Computed values

1. Ga4AlSb5 (space group R3m, no. 160), calculated at 300 K: r²SCAN+rVV10 a-axis phonon thermal conductivity κ_ph 34 W m⁻¹ K⁻¹, lattice thermal conductivity κ_l in the b direction 34 W m⁻¹ K⁻¹, lattice thermal conductivity κ_l in the c direction 26 W m⁻¹ K⁻¹
2. ZnGaON (space group Pmc21, no. 26): r2SCAN highest LO frequency of the IR-active modes 751 cm-1
3. MgSbF6 (space group R-3, no. 148): r2SCAN F_vib including zero-point energy at 50 K 47 meV per atom, F_vib including zero-point energy at 100 K 44 meV per atom, F_vib including zero-point energy at 200 K 30 meV per atom, F_vib including zero-point energy at 298 K 6 meV per atom, F_vib including zero-point energy at 600 K -105 meV per atom, F_vib including zero-point energy at 1000 K -310 meV per atom
4. CaSc2O4 (space group Pnma), at 300 K: r2SCAN median speed of heat-carrying phonons along the highest-κ direction 3.2 km/s, τ_median of heat carriers along the axis of largest κ 2.5 ps